Compound & Space group & Method & Result \\
\hline
Sc$_2$Zr & R32, rhombohedral & DFT (r2SCAN) & average net Bader charge per Sc atom 0.91 e; average net Bader charge per Zr atom -1.82 e \\
EuCo$_2$Al$_9$ & P6/mmm, hexagonal & DFT (r2SCAN) & average net Bader charge per Eu atom 1.28 e; average net Bader charge per Co atom -5.28 e; average net Bader charge per Al atom 1.03 e \\
MnAu$_2$Zn$_3$ & Cmmm, orthorhombic & DFT (r2SCAN) & average net Bader charge per Mn atom 0.74 e; average net Bader charge per Au atom -0.83 e; average net Bader charge per Zn atom 0.30 e \\
LiScSi2O6 & P21/c & DFT (r2SCAN) & average net Bader charge per Li atom 0.91 e; average net Bader charge per Sc atom 2.15 e; average net Bader charge per Si atom 3.34 e; average net Bader charge per O atom -1.62 e \\
Ca$_2$Pd$_3$AuAs$_4$ & P$\bar{4}$m2, tetragonal & DFT (r2SCAN) & average net Bader charge per Ca atom 1.47 e; average net Bader charge per Pd atom -0.42 e; average net Bader charge per Au atom -0.46 e; average net Bader charge per As atom -0.30 e \\
YScZnAl & F$\bar{4}$3m, cubic & DFT (r2SCAN) & average net Bader charge per Y atom 1.39 e; average net Bader charge per Sc atom 1.37 e; average net Bader charge per Zn atom -1.18 e; average net Bader charge per Al atom -1.59 e \\
RbBeI3 & C2/m & r²SCAN+rVV10 & average net Bader charge per Rb atom 0.85 e; average net Bader charge per Be atom 1.62 e; average net Bader charge per I atom -0.82 e \\
cubic ScB$_{12}$ & - & DFT (r2SCAN) & average net Bader charge per Sc atom 1.77 e; average net Bader charge per B atom -0.15 e \\
Sr$_2$CaIrO$_6$ & I4/m, tetragonal & DFT (r2SCAN) & average net Bader charge per Sr atom 1.64 e; average net Bader charge per Ca atom 1.56 e; average net Bader charge per Ir atom 2.31 e; average net Bader charge per O atom -1.19 e \\
Ni$_3$PdO & Pm$\bar{3}$m, cubic & DFT (r2SCAN) & average net Bader charge per Ni atom 0.52 e; average net Bader charge per Pd atom -0.46 e; average net Bader charge per O atom -1.11 e \\
ZnSO4·4H2O & P21/c & r²SCAN+rVV10 & average net Bader charge per Zn atom 1.47 e; average net Bader charge per H atom 0.64 e; average net Bader charge per S atom 4.07 e; average net Bader charge per O atom -1.33 e \\
Sr3Pd2O6 & C2/c & DFT (r2SCAN) & average net Bader charge per Sr atom 1.60 e; average net Bader charge per Pd atom 1.08 e; average net Bader charge per O atom -1.16 e \\
Ba$_5$Al$_3$F$_{19}$ & I4/m, tetragonal & DFT (r2SCAN) & average net Bader charge per Ba atom 1.75 e; average net Bader charge per Al atom 2.64 e; average net Bader charge per F atom -0.88 e \\
Rb$_5$AuH$_4$ & C2/m, monoclinic & r²SCAN+rVV10 & average net Bader charge per Rb atom 0.77 e; average net Bader charge per Au atom -0.79 e; average net Bader charge per H atom -0.77 e \\
LaCeH$_2$Se$_2$ & P$\bar{6}$m2, hexagonal & DFT (r2SCAN) & average net Bader charge per La atom 1.83 e; average net Bader charge per Ce atom 1.81 e; average net Bader charge per H atom -0.61 e; average net Bader charge per Se atom -1.21 e \\
CaCuO2 & P21/m & r²SCAN+U & average net Bader charge per Ca atom 1.55 e; average net Bader charge per Cu atom 1.07 e; average net Bader charge per O atom -1.31 e \\
GaNbS$_2$ & P$\bar{6}$m2, hexagonal & DFT (r2SCAN) & average net Bader charge per Ga atom 0.56 e; average net Bader charge per Nb atom 1.52 e; average net Bader charge per S atom -1.04 e \\
La$_3$Pd$_4$Ga$_2$ & C2/m, monoclinic & DFT (r2SCAN) & average net Bader charge per La atom 1.49 e; average net Bader charge per Pd atom -1.08 e; average net Bader charge per Ga atom -0.08 e \\
C11H14ClNO3S & P-1 & r²SCAN+rVV10 & average net Bader charge per C atom 0.12 e; average net Bader charge per H atom 0.08 e; average net Bader charge per O atom -1.33 e; average net Bader charge per N atom -1.45 e; average net Bader charge per S atom 3.18 e; average net Bader charge per Cl atom -0.22 e \\
Ca$_2$Zn$_2$As$_3$ & C2/m, monoclinic & DFT (r2SCAN) & average net Bader charge per Ca atom 1.43 e; average net Bader charge per Zn atom 0.49 e; average net Bader charge per As atom -1.28 e \\
Ru2FeGa & Fm-3m & DFT (r2SCAN) & average net Bader charge per Ru atom -0.52 e; average net Bader charge per Fe atom 0.61 e; average net Bader charge per Ga atom 0.44 e \\
Mn2ZrSnO6 & R3 & r²SCAN+U & average net Bader charge per Mn atom 1.52 e; average net Bader charge per Zr atom 2.68 e; average net Bader charge per Sn atom 2.57 e; average net Bader charge per O atom -1.38 e \\
C$_{10}$H$_{12}$N$_2$NiO$_6$S$_2$ & P$\bar{1}$, triclinic & r²SCAN+rVV10 & average net Bader charge per N atom -1.32 e; average net Bader charge per H atom 0.28 e; average net Bader charge per Ni atom 1.36 e; average net Bader charge per C atom 0.17 e; average net Bader charge per O atom -1.32 e; average net Bader charge per S atom 2.06 e \\
ZrRhIrZn & F$\bar{4}$3m, cubic & DFT (r2SCAN) & average net Bader charge per Zr atom 1.77 e; average net Bader charge per Rh atom -0.78 e; average net Bader charge per Ir atom -1.35 e; average net Bader charge per Zn atom 0.36 e \\